First-principles data

1. adsorbed Sn cluster of size n = 2 on Pt(111), lowest form found, unreacted with the surface: DFT (PBEsol) (remark: the same calculation in r2SCAN+rVV10 missed its lab check; the program warned about an electronic state) binding energy per atom against free atoms (positive if bound) 5.30 eV
2. Nb_6 cluster on TiN(111) with O at 100% of the next-layer N sites, lowest form found, unreacted with the surface: DFT (PBEsol) (remark: the same calculation in r2SCAN+rVV10 missed its lab check; a larger cell may hold a lower, longer shape; the program warned about an electronic state; an idealized termination) binding energy per atom against free atoms (positive if bound) 5.98 eV
3. 6-atom Ru cluster on hydroxylated monoclinic HfO2(-111), with 2.3 terminal OH and 2.3 bridging OH per nm², lowest form found, unreacted with the surface: HSE06+D3(BJ)//r2SCAN+rVV10 (remark: the same calculation in r2SCAN+rVV10 missed its lab check; rests on an intact structure that is metastable against reacting with the surface) binding energy per atom against free atoms (positive if bound) 3.56 eV
4. Bi cluster with 2 atoms on a free-standing MoS2 single layer containing V_S at one in 16 top S sites, lowest form found, unreacted with the surface: r2SCAN+rVV10 (remark: this method missed its lab check; the flat form isn't level) binding energy per atom against free atoms (positive if bound) 1.94 eV